{"compound": "C_O with an additional H near the a-SiO2/a-InGaZnO4 interface, model 2", "system": "3.4 Å into the amorphous InGaZnO4 from interface 2", "method": "HSE06 hybrid DFT", "remark": "one site in one model", "net spin polarization N↑ − N↓ in charge state +1 [μ_B]": 0.00}